crystal	symmetry	system	functional	remark	total-energy difference E − E_Cmcm [meV atom⁻¹]
cubic SrZrO3	Pm-3m	-	rigid-ion Morse (force field)	-	18.29
Ge-II	-	-	DFT (PBE)	doubtful: it includes the strain energy of another functional's geometry	144.3
β-quartz SiO2	-	-	non-SCC DFTB (tight binding)	-	-13.53
alpha′-NaV2O5	-	relaxed from the Pmn2_1 phase	r2SCAN+rVV10	doubtful: it includes the strain energy of another functional's geometry	-54.35
SnS	P63/mmc	-	r2SCAN meta-GGA	doubtful: it includes the strain energy of another functional's geometry	147.4